Hf2Zr2C3 in P-1, #2, Zr_Hf^{×} center, calculated in a cell of 28 atoms by r2SCAN => mean outward NN displacement Δr around the defect 0.018 Å, largest host-atom relaxation distance 0.020 Å
Sr2FeO3F in I4mm by r2SCAN => highest spin magnetic moment among all atomic sites 3.779 μB
D022 TaAl3, Sb_Ta center, 1/9 substitution by LDA (remark: doubtful: it includes the strain energy of another functional's geometry) => substitution energy E_sub 4.2 eV
Y2IrNi3Ga4 in P-4m2, neutral Ga vacancy (site 1 of 3), 30-atom cell, from the pure elements by PBEsol => defect formation energy 1.7 eV
Ag2Se in Pnma, #62, (010) surface plane, 9.6 Å thick layer by r2SCAN => surface energy 0.2 J m⁻²
MgZnTe2 in Pna21 by PBEsol+D3(BJ) => formation energy per atom -0.4 eV per atom
V4AuAlB2 in Amm2 by PBEsol => cell volume per atom 12 Å3/atom
Fe2CoPdNi2 in C2/m, #12, (100) surface plane, 7.5 Å thick layer by EAM (force field) => surface energy 1.8 J m⁻²